DFT results

* ZnSiN2 (space group P21/c): r2SCAN meta-GGA highest zone-center phonon frequency of the computed cell 927.6 cm⁻¹
* O8 Sn3 Ti1 (space group P3m1, trigonal): DFT (PBEsol) highest zone-center phonon frequency of the computed cell 970.5 cm⁻¹
* As1 Ca1 Mg2 N1 (space group C2/m, monoclinic): r2SCAN meta-GGA highest zone-center phonon frequency of the computed cell 577.3 cm⁻¹
* Na2Ag2Sb4Se7S (space group Cm): PET-OMat-S (machine-learned potential) highest zone-center phonon frequency of the computed cell 222.0 cm⁻¹, mixing enthalpy with respect to R3m Ag4Sb4Se7S and R3m Na4Sb4Se7S 8.428 meV/atom
* ZnCdSe2 (space group P-4m2): DFT (PBEsol) highest zone-center phonon frequency of the computed cell 204.0 cm⁻¹, mixing enthalpy with respect to F-43m CdSe and F-43m ZnSe 12.40 meV/atom
* Ge2 Pb2 S2 Se1 Te3 (space group Cm, monoclinic): PET-MAD-S 1.6 (machine-learned potential) highest zone-center phonon frequency of the computed cell 330.4 cm⁻¹
* Ca1 F8 Mg3 (space group Immm, orthorhombic): DFT (PBE) highest zone-center phonon frequency of the computed cell 491.7 cm⁻¹, mixing enthalpy with respect to P42/mnm MgF2 and P42/mnm CaF2 28.15 meV/atom
* Mo1 O10 W1 Zr2 (space group Cm, monoclinic): MACE-MPA-0 (machine-learned potential) highest zone-center phonon frequency of the computed cell 862.1 cm⁻¹
* zinc-blende aluminum arsenide (space group F-43m, cubic): PET-OMAD-S (machine-learned potential) highest zone-center phonon frequency of the computed cell 374.2 cm⁻¹
* Al1 Ga1 In2 Se4 (space group I222, orthorhombic): PET-OMat-S (machine-learned potential) highest zone-center phonon frequency of the computed cell 239.9 cm⁻¹
* In2SbAs (space group P-4m2): PBE+D3(BJ) highest zone-center phonon frequency of the computed cell 198.4 cm⁻¹, mixing enthalpy with respect to F-43m InSb and F-43m InAs 21.32 meV/atom
* Ag1 Br6 Cs1 In1 Rb1 (space group F-43m, cubic): DFT (PBE) highest zone-center phonon frequency of the computed cell 158.5 cm⁻¹
* Ge2 Pb1 Se4 Sn1 (space group Pm, monoclinic): r²SCAN+rVV10 highest zone-center phonon frequency of the computed cell 214.6 cm⁻¹
* In1 N4 Sc3 (space group Pm-3m, cubic): DFT (PBE) highest zone-center phonon frequency of the computed cell 518.2 cm⁻¹, mixing enthalpy with respect to Fm-3m ScN and Fm-3m InN 55.16 meV/atom
* Si7Ge (space group Cm): GFN1-xTB (tight binding) highest zone-center phonon frequency of the computed cell 442.8 cm⁻¹, alloy formation energy referenced to the P63/mmc phases of germanium and silicon -50.22 meV/atom
* cubic lead titanate: DFT (PBE) highest zone-center phonon frequency of the computed cell 765.3 cm⁻¹